ordered NiGe0.5Si0.5 (No. 11) by RPBE (remark: +0.46 eV on another face) -> ΔE_O (RPBE) -0.02 eV
nickel zinc germanide Ni2Zn3Ge (No. 227), (100) surface plane by RPBE (remark: relaxed again to a volume 9% larger than its try's) -> ΔE_O (RPBE) 0.21 eV, adsorption energy of CO calculated with the RPBE functional -1.09 eV, relative adsorption energy Ead(O) − Ead(CO) at the RPBE level 1.31 eV
Ta4Ru5Rh (C2/m), (510) surface by RPBE -> ΔE_O (RPBE) -2.10 eV, ΔE_N (RPBE) -1.70 eV, RPBE adsorption energy difference E_ads(N) − E_ads(O) 0.40 eV
dysprosium nickel silicide DyNi4Si (No. 65), (110) surface plane by RPBE -> ΔE_O (RPBE) -1.95 eV, ΔE_C (RPBE) 1.64 eV, RPBE adsorption energy difference E_ads(C) − E_ads(O) 3.59 eV
C14 Co3Mo2Si, (0001) surface plane by RPBE -> ΔE_O (RPBE) -0.65 eV
TaPt8Cu3 (C2/m), (001) surface, slab: large by RPBE -> ΔE_O (RPBE) 1.75 eV, adsorption energy of OH calculated with the RPBE functional 0.84 eV, relative adsorption energy Ead(O) − Ead(OH) at the RPBE level 0.90 eV
palladium mercury antimonide Pd6Hg2Sb (No. 65), (010) surface plane by RPBE -> ΔE_O (RPBE) 2.59 eV, adsorption energy of OOH calculated with the RPBE functional 4.36 eV, relative adsorption energy Ead(O) − Ead(OOH) at the RPBE level -1.77 eV
HfNi6InGa6 intermetallic (No. 166), (11-20) surface plane by RPBE (remark: relaxed again to a volume 8% larger than its try's) -> ΔE_O (RPBE) -1.11 eV
PdPtHg2Bi2 intermetallic (No. 2), (001) surface plane by RPBE (remark: relaxed again to a volume 10% larger than its try's) -> ΔE_O (RPBE) 1.34 eV, adsorption energy of OOH calculated with the RPBE functional 4.07 eV, relative adsorption energy Ead(O) − Ead(OOH) at the RPBE level -2.73 eV
PbIr2O6 (P-31m), (0001) surface by RPBE (remark: relaxed again to a volume 9% larger than its try's) -> ΔE_O (RPBE) 3.35 eV, ΔE_Cl (RPBE) 0.21 eV, RPBE adsorption energy difference E_ads(O) − E_ads(Cl) 3.14 eV
Co19Si8B4 (C2), (111) surface by RPBE -> ΔE_O (RPBE) -0.73 eV, ΔE_N (RPBE) -0.66 eV, RPBE adsorption energy difference E_ads(N) − E_ads(O) 0.07 eV
neptunium molybdenum sulfide NpMo6S8 (No. 148), (11-20) surface plane by RPBE -> ΔE_O (RPBE) -0.14 eV, adsorption energy of CO calculated with the RPBE functional -0.99 eV, relative adsorption energy Ead(O) − Ead(CO) at the RPBE level 0.85 eV
lanthanum nickel germanide LaNiGe2 (No. 63), (131) surface plane by RPBE -> ΔE_O (RPBE) -0.96 eV
LiRh2O4 (P2/m), (001) surface by RPBE (remark: relaxed again to a c axis 8% longer than its try's) -> ΔE_O (RPBE) 3.52 eV
FeNi15Zn4 (P-1), (001) surface by RPBE -> ΔE_O (RPBE) 0.16 eV, adsorption energy of CO calculated with the RPBE functional -1.27 eV, relative adsorption energy Ead(O) − Ead(CO) at the RPBE level 1.44 eV
Pd8CuAg5Hg2 intermetallic (No. 123) by RPBE -> ΔE_O (RPBE) 1.63 eV, adsorption energy of OH calculated with the RPBE functional 0.73 eV, relative adsorption energy Ead(O) − Ead(OH) at the RPBE level 0.91 eV
Mo12FeSi3 (Pmmm), (001) surface by RPBE -> ΔE_O (RPBE) -1.02 eV
Al8Ni6Pt4TiZn (No. 139), (1110) surface plane by RPBE -> ΔE_O (RPBE) -0.82 eV
L12 Pd3Sn (Pm-3m), (111) surface, slab: large by RPBE -> ΔE_O (RPBE) 1.56 eV, adsorption energy of OH calculated with the RPBE functional 0.76 eV, relative adsorption energy Ead(O) − Ead(OH) at the RPBE level 0.80 eV
MgCr2Pt9 intermetallic (No. 65), (021) surface plane by RPBE -> ΔE_O (RPBE) 0.36 eV, adsorption energy of CO calculated with the RPBE functional -1.50 eV, relative adsorption energy Ead(O) − Ead(CO) at the RPBE level 1.86 eV
OsIr2 intermetallic (No. 123), (113) surface plane by RPBE -> ΔE_O (RPBE) 0.27 eV, ΔE_N (RPBE) -0.52 eV, RPBE adsorption energy difference E_ads(N) − E_ads(O) -0.79 eV
MgPd4 intermetallic (No. 198) by RPBE (remark: +0.70 eV on another face) -> ΔE_O (RPBE) 0.96 eV
lanthanum bismuth sulfide LaBiS (No. 129) by RPBE (remark: −0.43 eV on another face) -> ΔE_O (RPBE) 0.11 eV
FeCo2Ni2 (I4/mmm), (105) surface by RPBE -> ΔE_O (RPBE) -0.29 eV
ordered Li3Rh2Pd2Pt2Ge1.5Si1.5 (No. 12), (100) surface plane by RPBE -> ΔE_O (RPBE) 0.05 eV, adsorption energy of CO calculated with the RPBE functional -0.97 eV, relative adsorption energy Ead(O) − Ead(CO) at the RPBE level 1.03 eV
Y2CdGa3Ge (P-3m1), (0001) surface by RPBE -> ΔE_O (RPBE) 1.27 eV
Cl4KPd4Se2 (No. 111), (001) surface plane, slab: large by RPBE (remark: relaxed again to a volume 11% larger than its try's) -> ΔE_O (RPBE) 3.71 eV
Mg2NiIn8 (P4/mmm), (001) surface by RPBE (remark: relaxed again to a volume 9% larger than its try's) -> ΔE_O (RPBE) -0.65 eV, ΔE_C (RPBE) 3.42 eV, RPBE adsorption energy difference E_ads(C) − E_ads(O) 4.07 eV
Ag3Au8 intermetallic (No. 12) by RPBE -> ΔE_O (RPBE) 2.33 eV, adsorption energy of OH calculated with the RPBE functional 1.16 eV
sodium iridium oxide NaIrO3 (No. 148), (0001) surface plane, slab: large by RPBE (remark: relaxed again to a volume 9% larger than its try's) -> ΔE_O (RPBE) 3.30 eV, adsorption energy of OOH calculated with the RPBE functional 4.37 eV, relative adsorption energy Ead(O) − Ead(OOH) at the RPBE level -1.07 eV
Co15Ni2Sn (Cmcm), (010) surface by RPBE -> ΔE_O (RPBE) 1.21 eV
Pt2CuHg2 intermetallic (No. 65), (010) surface plane by RPBE (remark: relaxed again to a volume 13% larger than its try's) -> ΔE_O (RPBE) 2.52 eV, adsorption energy of OOH calculated with the RPBE functional 4.06 eV, relative adsorption energy Ead(O) − Ead(OOH) at the RPBE level -1.53 eV